First-principles data

Q: What does r²SCAN molecular dynamics give for one impact of a neutral 15 eV Ar atom on bare Si(100), with buckled dimers (p(2×2)) (incident along the normal, aimed at a point 0.1 Å from the middle of the widest gap between the top atoms, on a line that passes 2.00 Å from Si 1.4 Å below the top and 0.10 Å from Si 2.7 Å below the top, slab at 0 K, depths below the host's highest atom, negative above it) (remark: one trajectory, not a mean)?
A: The r(projectile–nearest atom) at t = 1.3 fs is 3.81 angstrom, the r(projectile–nearest atom) at t = 8.9 fs is 3.47 angstrom, the r(projectile–nearest atom) at t = 16.6 fs is 3.08 angstrom, the r(projectile–nearest atom) at t = 24.4 fs is 2.63 angstrom, the r(projectile–nearest atom) at t = 32.8 fs is 2.31 angstrom and the r(projectile–nearest atom) at t = 46.5 fs is 1.82 angstrom.

Task: estimate the PBEsol on r²SCAN+rVV10 geometries result for a free-standing (101) film of 6 cation layers cut from polar orthorhombic (Pca21) Hf0.5Zr0.5O2 (polar axis c, Hf and Zr in alternate planes, with 3 H2O taken up on each face and 1 × (H⁺ taken off on the positive face and H⁺ added on the negative face) per 37 Å² cell) (remark: not checked against measurements; sensitive to the arrangement of H).
Answer: vacuum level difference between the polar faces (positive minus negative) 1.13 eV